Crystal	Space group	System	Method	Remark	Result
LaCuAl₃	I4mm, no. 107	in the LaAuAl₃ lattice	AM05	-	density of states within about 0.2 eV of the Fermi energy 0.289 states/eV per atom
MoSTe	R3m, no. 160	-	rVV10	-	softest optical mode frequency at q = 0 (negative if unstable) 152.7 cm^-1
RbBi₂	Fd3̄m, no. 227	-	r²SCAN	doubtful: the k-mesh, or the interpolation on it, may be too coarse	density of states within about 0.2 eV of the Fermi energy 0.637 states/eV per atom
ordered Ge₀.₂₅Si₀.₇₅O₂	P2/m, no. 10	-0.8% uniaxial strain parallel to [100]	GGA-PBEsol	-	hole conductivity effective mass (directional harmonic mean) 1.237 m0; E_strain 0.539 meV atom⁻¹; uniaxial stress (tension positive) -2.241 GPa
PdNi₃	P4/mmm, no. 123	-	GGA-PBE	-	mean atomic volume 12 Å3/atom
ordered Sn₀.₂₅Si₀.₇₅C	Amm2, no. 38	-0.8% uniaxial strain parallel to [100]	GGA-PBEsol	-	hole conductivity effective mass (directional harmonic mean) 0.462 m0; E_strain 0.901 meV atom⁻¹; uniaxial stress (tension positive) -3.038 GPa
ordered Mg₀.₂Zn₀.₈O	Cm, no. 8	+1% biaxial strain in (100), no Poisson relaxation	rigid-ion Morse (force field)	-	E_strain 2.321 meV atom⁻¹; mean in-plane stress (negative in compression) 3.095 GPa
BaBi₂Pb	P4/mmm, no. 123	-	BLYP	-	calculated energy gap 0.0 eV